| Compound | Symmetry | System | Method | Remark | Result |
|---|---|---|---|---|---|
| Cu2FeAlO4 | P-3m1, No. 164 | - | r²SCAN+rVV10 | - | net magnetic moment μ 0.62 μB/atom |
| In2Ga3Al2Sb7 | Imm2, No. 44 | In(Al)× (site 2 of 2), relative to the pure elements, supercell of 28 atoms | MACE-MPA-0+D3(BJ) (machine-learned potential) | - | E_form 0.12 eV |
| La3PdPtGe2 | C2/c, No. 15 | - | DFT-r2SCAN | - | calculated density 8.040 g/cm3; mean nearest-neighbour distance 2.799 angstrom; lattice constant a 6.197 angstrom; unit cell dimension b 18.57 angstrom; c lattice constant 6.199 angstrom; ∠(a, c) of the conventional cell 91.22 deg |
| layered perovskite Sr2RuO4 | I4/mmm, No. 139 | Sc(Ru), 1/5 substitution | DFT-HSE06 | doubtful: the cells may be in different spin or electronic states, so their differences needn't come from the stated change | substitution energy E_sub -7.11 eV |
| PtPd8 | I4/mmm, No. 139 | O(i)×, 27-atom supercell | DFT-r2SCAN | - | DOS near EF (about ±0.4 eV) 1.454 states/eV per atom |
| Ga2V2O7(110) | C2/m, No. 12 | slab thickness = 4.9 Å | DFT-PBEsol | - | net magnetic moment μ 0.18 μB/atom |
| AgCu9 | C2/m, No. 12 | - | DFT-r2SCAN | - | enthalpy of formation 0.04 eV/atom |
| Hf2ZrTaSi2(110) | Fmm2, No. 42 | slab thickness = 8.9 Å | DFT-HSE06 | doubtful: it includes the strain energy of another functional's geometry | surface energy γ 2.50 J/m² |
| SiO2 | P6322, No. 182 | Zn(Si), 1/12 substitution | DFT-HSE06 | - | substitution energy E_sub 10.29 eV |
| ZrNi4P2 | P42/mnm, No. 136 | Nb(Zr), 1/4 substitution | DFT (LDA) | doubtful: it includes the strain energy of another functional's geometry | substitution energy E_sub 1.32 eV |
| La2PdNiSb2(11-20) | P-6m2, No. 187 | slab thickness = 4.5 Å | DFT-r2SCAN | - | computed lowest direct band-gap energy E_dir 0.423 eV |
| Pb3CdSeTe3(010) | Cm, No. 8 | slab thickness = 6.6 Å | HISS | - | computed lowest direct band-gap energy E_dir 1.136 eV |
| Ba2SrAg6 | P6/mmm, No. 191 | Pb(Ag), doped with 5.56% lead | TASK | - | DOS near EF (about ±0.4 eV) 0.368 states/eV per atom |
| AuCu2Zn | I-4m2 | (100) surface, 9.4 Å film | HSEsol | doubtful: it includes the strain energy of another functional's geometry | surface energy γ 1.41 J/m² |
| LaAu4 | I4/mmm | (001) surface, 7.2 Å film | DFT-HSE06 | - | vacuum work function 3.68 eV |
| ordered Hf0.5Ti1.5CN | P4mm, No. 99 | Mo(Ti) (site 1 of 3), 1/12 substitution | PBEsol+DMFT | - | maximum PM-phase persistent d-shell moment 0.201 μB; max. instantaneous d moment 1.714 μB |
| ordered Mg0.75Cd0.25B2 | P6/mmm, No. 191 | - | RPA@r²SCAN | - | enthalpy of formation -0.01 eV/atom |
| Sc4Pd2CuIn | R-3m | neutral Sc-on-Cu antisite, 32-atom cell, from the pure elements | DFT-PBEsol | - | E_form 1.55 eV |
| Mo3S3Br | R-3 | - | DFT-PBEsol | - | DOS near EF (about ±0.4 eV) 0.471 states/eV per atom |
| Y2IrNi3 | R-3m, No. 166 | v(Ni)×, 24-atom supercell | DFT-HSE06 | - | DOS near EF (about ±0.4 eV) 0.562 states/eV per atom |
| K2PdS2(100) | Immm, No. 71 | slab thickness = 7.2 Å | SCAN+rVV10 | - | electron affinity 2.40 eV |
| Hf3Zr5N8 | R-3m | Ti substituting for Zr (site 3 of 3), 1 in 10 | DFT-HSE06 | - | substitution energy E_sub 0.45 eV |
| Co2AgCu2 | R3m, No. 160 | Ni(Cu) (next to 6 Co and 6 Cu), 1/14 substitution | DFT-r2SCAN | - | lattice constant a 2.590 angstrom; c lattice constant 32.50 angstrom; mean distance between the dopant and its 12 nearest neighbours 2.551 angstrom; atomic volume change ΔΩ/Ω0 -0.312 % |
| Hf2TiSiC4 | P3m1 | - | DFT-PBEsol | - | elastic constant C33 244.5 GPa; elastic constant C44 33.78 GPa; VRH Poisson's ratio 0.370; longitudinal wave velocity of the polycrystalline aggregate 5.600 km/s; S-wave velocity of the polycrystalline material 2.547 km/s; ΘD (elastic) 358.1 K |